Calculations on TlMg₂OsO₆ (C2) (transition: Néel) with r2SCAN linear response, Monte Carlo yield an antiferromagnetic ordering temperature T_N from linear-response exchange parameters of 146 K.
With r2SCAN, we obtain for Mn₄Cu₃Sn (R-3m) a density ρ of 7.63 g cm⁻³, an energy relative to competing phases of 163 meV atom⁻¹, an E_coh per atom of 3.42 eV per atom and a N(E_F) of 0.57 per eV per atom.
Calculations on Si₃O₄ (P2) with r2SCAN yield a computed band gap of 1.30 eV.
With r2SCAN, we obtain for Mo₅Mn₆Si₈ (Pnma) (remark: the magnetic order is undecided) a maximum magnetic moment on an individual atom of 2.76 μB, a μ_0M of 0.70 T, an unsigned degree of spin polarisation at E_F of 0.00 % and an energy of the lowest non-ferromagnetic order relative to the ferromagnetic state of 3 meV per magnetic atom.
With r2SCAN+rVV10, we obtain for SnIr₂O₇ (P2₁/c) an atomic volume of 11.4 Å³ per atom.
Calculations on FeIn₂Se₃S (P4₁) with HSE06+D3 yield a computed band gap of 1.39 eV.
With r2SCAN, we obtain for SrY₂BiSe₆ (P-1) a total magnetic moment per atom of 0.00 μB/atom.
Calculations on the (101) surface of marcasite FeTe2 (Pnnm) (no spin) with r2SCAN yield a surface energy γ of 0.66 J/m^2.
Calculations on the (0001) K₂Na₇Sb₃ surface (P-3m1) with r2SCAN (remark: may be polar) yield a surface energy γ of 0.42 J/m^2.
With r2SCAN+rVV10, we obtain for Bi₂O(SO₂)S (Cmme) a total magnetic moment per atom of 0.00 μB/atom.
With PBEsol+DMFT at 600 K with a fixed double counting, paramagnetic, we obtain for Cu₆Co₂Al₅Se₁₂ (P-4m2) (double counting: fixed, bands: pbesol, kelvin: 600) a charge gap of the paramagnetic DMFT solution of 0.0 eV, a DMFT mass enhancement of 1.79, a γ per formula unit (DMFT) of 27.4 mJ/(mol K²), a maximum persistent local magnetic moment along one axis in the paramagnetic state (DMFT) of 0.59 μB and a maximum root-mean-square z component of the instantaneous local moment in DMFT of 1.57 μB.
With r2SCAN+U, we obtain for LuCuO₃ (Pna2₁) a total magnetic moment per atom of 0.00 μB/atom.
With r2SCAN+rVV10, we obtain for BiNbSb₂Te₆ (P1) a maximum magnetic moment on an individual atom of 0.59 μB, a μ_0M of 0.00 T, an unsigned degree of spin polarisation at E_F of 4 % and an energy of the lowest non-ferromagnetic order relative to the ferromagnetic state of -7 meV per magnetic atom.
Calculations on MgZrSnO₄ (C2/m) with r2SCAN+rVV10 yield a computed band gap of 0.83 eV.
With r2SCAN, we obtain for K₄MgTi₄Te₉ (P3m1) (remark: the magnetic order is undecided) a total magnetic moment per atom of 0.22 μB/atom.
Calculations on Ti2NbCr3Ge3 (Amm2) with r2SCAN yield a total magnetic moment per atom of 0.61 μB/atom.
With r2SCAN, we obtain for Hf2Ni3Cu4Cd2Zn (P63mc) a ΔE_f of -0.24 eV per atom.
With r2SCAN+U+rVV10, we obtain for CrNbO₅ (Pbcm) a computed band gap of 1.79 eV.
Calculations on Fe₃N₂S (Cc) with r2SCAN yield an atomic volume of 13.1 Å³ per atom.
Calculations on YNiSi (P-6m2) with r2SCAN yield an atomic volume of 18.1 Å³ per atom.
With r2SCAN+rVV10, we obtain for Co₂RhSb₃ (Pmn2₁) an atomic volume of 19.0 Å³ per atom.
With G0W0 from HSE06 with spin-orbit coupling, we obtain for NaHgAs (Pnma) (start: HSE06) an energy margin of the class assignment at the G0W0 level of 0.80 eV, a signed inversion gap at the G0W0 level (negative when bands are inverted) of -0.80 eV and a lasting inversion energy from one-shot GW of -0.80 eV.
Calculations on Ca₂PdZrO₆ (P2₁/m) with r2SCAN yield a computed band gap of 0.88 eV.
Calculations on CaPm₂TlN (P4/mmm) with r2SCAN+rVV10 yield a shear modulus G of 60 GPa and an E of 143 GPa.